{"compound": "orthorhombic ZnAlON", "space_group": "Pca2_1, No. 29", "method": "DFT-r2SCAN", "remark": "without LO-TO splitting", "highest zone-center phonon frequency [cm-1]": 763}
{"compound": "rhombohedral CaSn(SO4)3", "space_group": "R3c, No. 161", "method": "DFT-r2SCAN", "remark": "without LO-TO splitting", "highest zone-center phonon frequency [cm-1]": 1351}
{"compound": "K2PtCl6-type Rb2ZrCl6", "method": "r2SCAN+rVV10", "remark": "without LO-TO splitting", "highest zone-center phonon frequency [cm-1]": 335}
{"compound": "orthorhombic BaLa2Se4", "space_group": "Pnma, No. 62", "method": "r2SCAN+rVV10", "remark": "without LO-TO splitting", "highest zone-center phonon frequency [cm-1]": 201}
{"compound": "orthorhombic Ba3Al2N4", "space_group": "Pnna, No. 52", "method": "DFT-r2SCAN", "remark": "without LO-TO splitting", "highest zone-center phonon frequency [cm-1]": 694}
{"compound": "Fe6AlGe", "space_group": "P4/mmm", "method": "DFT-r2SCAN", "remark": "without LO-TO splitting", "highest zone-center phonon frequency [cm-1]": 359}
{"compound": "hexagonal SrBi2O(BO3)2", "space_group": "P6_3/m, No. 176", "method": "r2SCAN+rVV10", "remark": "without LO-TO splitting", "highest zone-center phonon frequency [cm-1]": 1356}
{"compound": "hexagonal ZrMn2", "space_group": "P6_3/mmc, No. 194", "method": "DFT-r2SCAN", "remark": "without LO-TO splitting", "highest zone-center phonon frequency [cm-1]": 309}
{"compound": "tetragonal Hf2TiNi4Sb4", "space_group": "I-42m, No. 121", "method": "DFT-r2SCAN", "remark": "without LO-TO splitting", "highest zone-center phonon frequency [cm-1]": 257}
{"compound": "GdCo3B2", "space_group": "P6/mmm", "method": "DFT-r2SCAN", "remark": "without LO-TO splitting", "highest zone-center phonon frequency [cm-1]": 594}
{"compound": "orthorhombic Na2Li3FeO4", "space_group": "Pnnm, No. 58", "method": "r2SCAN+U", "remark": "without LO-TO splitting", "highest zone-center phonon frequency [cm-1]": 732}
{"compound": "orthorhombic LaAu", "space_group": "Pnma, No. 62", "method": "DFT-r2SCAN", "remark": "without LO-TO splitting", "highest zone-center phonon frequency [cm-1]": 121}